Calculated properties

Formula; Space group; Theory; Formation enthalpy [eV per atom]
orthorhombic intermetallic FeCoMnNi; Pmmm; PET-OMat-S (machine-learned potential); 0.0